DFT results

We ran r2SCAN meta-GGA on Ir2Nb in Immm and found that its atomic volume is 15 Å3/atom.
When antiperovskite InLa3C is calculated with r2SCAN meta-GGA, the atomic volume is 29 Å3/atom.
When AuBi2GdO6 in P2/m is calculated with r2SCAN meta-GGA, the atomic volume is 15 Å3/atom.
When Pd2LaB2C in I4/mmm is calculated with r2SCAN meta-GGA, the atomic volume is 13 Å3/atom.
We ran r2SCAN meta-GGA on SiPoO4 in I41/amd and found that its atomic volume is 12 Å3/atom.
We ran r2SCAN meta-GGA on betaII-ZnLi2SiO4 and found that its atomic volume is 10 Å3/atom.
We ran BEEF-vdW on Ba2LiP in P63/mmc and found that its atomic volume is 37 Å3/atom.
When Zn2AlAsO6 in R3 is calculated with r2SCAN meta-GGA, the atomic volume is 10 Å3/atom.